Calculated properties

amorphous oxide with a metal composition of In:Ga:Zn = 10:1:1, O atom (bonded to 3 In and 1 Ga; 2.74 Å from the defect) at an O vacancy holding two H (charge +2; as one H on metal and a hydroxyl; the missing O was bonded to 2 Ga and 1 Zn; nearest metals Ga at 1.8 Å, Zn at 1.9 Å, Ga at 2.8 Å, Ga at 3.2 Å and In at 3.5 Å) / LAK on r²SCAN geometries (remark: such values missed their lab check; a learned potential made the glass) / ¹⁷O C_Q: -2.54 MHz
amorphous-phase AlOF, ligand transfer F* + In(CH3)3 → CH3* + InF(CH3)2, which hands CH3 to a top Al atom (originally bonded to 4 F and 2 O), 1.39 nm^2 surface supercell / r²SCAN+rVV10 (remark: one site of one small amorphous model; the starting site has a lower form) / ZPE correction to the adsorption energy before reaction: 0.02 eV / zero-point contribution to the reaction energy with reactants and products both at infinite separation: 0.03 eV